## 2H-MoSe2, N-for-Se substitution (N_{Se}), using elemental reference phases for the atomic chemical potentials
HSE06 hybrid DFT results
remark: not checked against measurements
formation energy with Fermi level in mid gap: 1.61 eV
most stable charge with Fermi level in mid gap: -1 e
formation energy with Fermi level at valence band top (charge 0): 1.85 eV
formation energy with Fermi level at valence band top (charge -1): 2.32 eV

## normal spinel Al2MgO4, interstitial Cr atom (Cr_{i}), using elemental reference phases for the atomic chemical potentials
HSE06 hybrid DFT results
remark: a lower state may be missing; a hybrid suits this metal reservoir poorly; not checked against measurements
formation energy with Fermi level in mid gap: 3.81 eV
most stable charge with Fermi level in mid gap: 3 e
formation energy with Fermi level at valence band top (charge +4): -7.03 eV
formation energy with Fermi level at valence band top (charge +3): -6.96 eV
formation energy with Fermi level at valence band top (charge +2): -3.25 eV
formation energy with Fermi level at valence band top (charge +1): 1.85 eV

## wurtzite GaN (P6_3mc), interstitial C atom (C_{i}), using elemental reference phases for the atomic chemical potentials
r2SCAN with HSE06 band edges results
remark: a lower state may be missing; not checked against measurements
formation energy with Fermi level in mid gap: 5.08 eV
most stable charge with Fermi level in mid gap: 1 e

## paratellurite (TeO2), Cr-for-Te substitution (Cr_{Te}), using elemental reference phases for the atomic chemical potentials
HSE06 hybrid DFT results
remark: a hybrid suits this metal reservoir poorly; not checked against measurements
formation energy with Fermi level in mid gap: -2.28 eV
most stable charge with Fermi level in mid gap: -1 e
formation energy with Fermi level at valence band top (charge +2): -3.06 eV
formation energy with Fermi level at valence band top (charge +1): -2.44 eV
formation energy with Fermi level at valence band top (charge 0): -1.48 eV
formation energy with Fermi level at valence band top (charge -1): -0.18 eV